We ran DFT-HSE06 on interstitial O in bixbyite In2O3 in Ia-3 (charge +1, spin 1/2, about C1 symmetry, nucleus: In with 6 O at 2.08 to 2.26 Å, 2.18 Å from the atom with the most spin) (remark: the isotropic part lacks core polarization) and found that its smallest-magnitude principal value of the ¹¹⁵In hyperfine tensor is -35.3 MHz, its indium-115 hyperfine tensor eigenvalue with the second-largest absolute value is -36.7 MHz and its ¹¹⁵In hyperfine A-tensor eigenvalue with the largest absolute value is -39.1 MHz.